crystal, space group, case, theory, result
orthorhombic HfSnS₂Te₂, Imma, "Sb-on-Te substitution, 1/8 substitution", PET-OMAD-S (machine-learned potential), substitution energy 1.20 eV
K2HgSiTe4, I-42m, "Bi substituting for Hg, 1 in 4", PBEsol, theoretical widest gap near the Fermi level 0.753 eV; theoretical gap between filled and empty levels 0.000 eV